With RPBE, we obtain for In₂PAs (P4̄m2, tetragonal) (at 4 gigapascals) a V/N of 27.1 Å³/atom.

Calculations on NbTi₃Si₂Ge₂ (Pm, monoclinic) (biaxial ε∥ = +3%, (001) plane) with DFT (PBE) yield a V/N of 16.2 Å³/atom.